First-principles data

rev-vdW-DF2 run on MeNH2 adsorbed on bare CoSi2(111), ending in a Si-Co-Si trilayer, undissociated, 0.91 molecules/nm² finished: shortest bond length between an N atom of the adsorbate and an Si atom of the surface = 1.97 Å
rev-vdW-DF2 run on HMe-amd adsorbed on Si-terminated IrSi(011) (axes b < a < c), HMe-amd: N,N'-dimethylacetamidine finished: closest N(ads)–Si(surf) contact = 1.86 Å, longest carbon-nitrogen bond length in the adsorbate = 1.47 Å, C-C bond length of the adsorbed species = 1.50 Å
rev-vdW-DF2 run on SiClN(CH3)2 adsorbed on the Si-terminated TaSi2(10-12) surface finished: closest N(ads)–Si(surf) contact = 1.94 Å, nearest-neighbour distance from adsorbate Si to surface Si = 2.49 Å, closest Si(ads)–Ta(surf) contact = 2.61 Å, C–N bond distance in the adsorbate = 1.48 Å, N–Si bond distance in the adsorbate = 1.92 Å, Si–Cl bond distance in the adsorbate = 2.13 Å
vdW-DF2 run on MeNH2 adsorbed on bare NiSi(010), in the setting Pnma, whose b is the shortest axis, undissociated, 0.89 molecules/nm² (remark: the thin slab distorts; the surface is metastable, as it has a lower form) finished: shortest bond length between an N atom of the adsorbate and an Si atom of the surface = 2.02 Å